Simulation summary

r2SCAN gives an ultrathin sheet of ReSSe (remark: doubtful: it includes the strain energy of another functional's geometry) a ΔE_f of -0.34 eV atom⁻¹.

PET-OMat-S (machine-learned potential) predicts that ordered CdSe0.5Te0.5 in P3m1 has a ΔE_f of -0.53 eV atom⁻¹.